DFT results

Compound & Symmetry & Case & Method & Remark & Result & expt. \\
\hline
Ge2Bi2S5 & P-3m1 & - & HSE06 hybrid DFT & doubtful: it includes the strain energy of another functional's geometry & formation energy from the elements -0.23 eV atom⁻¹ & - \\
Au4BrClK6 & I4/mmm, No. 139 & - & r2SCAN meta-GGA & doubtful & ⟨ε∞⟩ 4.808; direction-averaged n(0) 2.193 & - \\
GdCuO2 & P63/mmc & at 1.5 GPa & PET-OMat-S (machine-learned potential) & without LO-TO splitting & highest Γ-point phonon frequency 709 cm-1 & - \\
Mo3RuW2 & P4/mmm, No. 123 & - & SevenNet-0 (machine-learned potential) & - & Hill shear modulus 26.37 GPa; Young's modulus (Voigt–Reuss–Hill average) 76.67 GPa; C11 329.9 GPa; C12 262.7 GPa; C13 249.8 GPa; C33 317.1 GPa & - \\
MgPb2SnTe4 & R3m, No. 160 & -1% biaxial strain in the (11-20) plane & r2SCAN meta-GGA & without LO-TO splitting & highest Γ-point phonon frequency 202 cm-1 & - \\
AsAu2PSe8 & C2, No. 5 & - & DD-r2SCANH & - & computed Eg 1.08 eV & - \\
Al3As3GaP & Cm, No. 8 & - & DFT (PBEsol) & without LO-TO splitting & highest Γ-point phonon frequency 413 cm-1 & - \\
AgAuBaSe2 & Cmme, No. 67 & on the lattice of BaAgAuS2 & B1WC & - & computed minimum direct band gap 1.408 eV & - \\
Cu4InNb & F-43m, No. 216 & - & r2SCAN meta-GGA & - & average volume per atom 14.1 Å³ per atom & - \\
CuGaSe2 & I-42d, No. 122 & on the lattice of CuInSe2 & DFT-LDA & - & computed Eg 0.00 eV & unstrained CuGaSe2 (chalcopyrite, I-42d): band gap 1.68 eV \\
MgWO4 & I41/a & - & PET-MAD-S 1.6 (machine-learned potential) & doubtful: the cell is unstable against strain in DFT & C11 152.8 GPa; C12 160.1 GPa; C13 72.73 GPa; C33 114.3 GPa; C44 8.26 GPa & - \\
MnCo2Al & Fm-3m & +1.6% biaxial strain in the (001) plane & HSE12s & - & net magnetization 1.95 μB/atom & unstrained MnCo2Al (Fm-3m): saturation moment per atom 1 μB \\
HfN3Nb2 & P-6m2, No. 187 & - & MS2 & - & average volume per atom 10.8 Å³ per atom & - \\
IrMgRhZr & F-43m, No. 216 & - & DFT (PBEsol) & - & lowest zone-centre optic mode frequency (negative when imaginary) 155.0 cm-1; electron-phonon coupling strength λ 0.070; electron mean free path at 300 K 36.99 nm & - \\
CdGeNa2S3Se & Cm, No. 8 & - & vdW-DF3-opt1 & - & formation energy from the elements -0.83 eV atom⁻¹ & - \\
C3MoNb2Ta3 & P3m1, No. 156 & - & DFT (PBEsol) & without LO-TO splitting & highest Γ-point phonon frequency 661 cm-1 & - \\
Cd3S4TeZn2 & Imm2, No. 44 & - & DFT (PBEsol) & - & Hill shear modulus 21.20 GPa; Young's modulus (Voigt–Reuss–Hill average) 56.85 GPa; maximum zone-centre phonon frequency ω_max of the modelled cell 313.8 cm-1; isotropic Poisson ratio (VRH) 0.341; speed of sound (longitudinal, polycrystalline) 4.167 km/s; aggregate shear-wave velocity VS 2.048 km/s & - \\
Be2Hg5Te7 & R3m, No. 160 & - & DFT (PBEsol) & - & average volume per atom 30.9 Å³ per atom & - \\
AsB2Sb & R3m, No. 160 & - & DFT (PBEsol) & - & Debye temperature (elastic) 545.6 K & - \\
BrCl3CsMgRb & I4mm, No. 107 & +1% biaxial strain in the (001) plane & HSE06 hybrid DFT & - & computed minimum direct band gap 5.796 eV; E(ε) − E(0) 0.807 meV per atom; mean biaxial stress (tension positive) 0.388 GPa & - \\
BaCu2Te2 & I4/mmm, No. 139 & - & HSE06 hybrid DFT & - & computed Eg 0.84 eV & - \\
HfLuO6Ta & P42nm, No. 102 & - & r2SCAN meta-GGA & - & hole eff. mass (directional harmonic avg.) 3.060 mₑ & - \\
AgTi4 & I4/mmm & +4.5% shear strain between [100] and [001] & r2SCAN meta-GGA & - & average DOS within approximately ±0.2 eV of the Fermi level 1.200 states/eV per atom; E(ε) − E(0) 7.553 meV per atom; shear stress σs 3.226 GPa & - \\
HfPTi & P-62m, No. 189 & - & PET-MAD-S 1.6 (machine-learned potential) & - & lowest zone-centre optic mode frequency (negative when imaginary) 104.5 cm-1 & - \\